Calculated properties

| compound | case | method | remark | log10 of the uptake rate on TiN(100) over that on Si3N4 (350 °C) |
|---|---|---|---|---|
| bare TiN(100) compared with a-Si3N4 terminated by 4.3 NH2 and 4.3 NH groups per nm² | initial uptake of tricarbonyl(2,3-dimethylbutadiene)ruthenium after the inhibitor bis(dimethylamino)dimethylsilane (100 Pa; a layer with a one-molecule gap in each cell wherever it stays), gas-phase precursor at a pressure of 10 Pa | transition-state theory on r2SCAN+rVV10 (no better than guessing on published processes) | this method missed its lab check on sticking probabilities; first steps on ideal surfaces, not a film's selectivity; one patch of a glass that a learned potential made; the slab has a lower form; this approach missed its lab check on selectivity; uptake on TiN(100) is rough | 12.9 |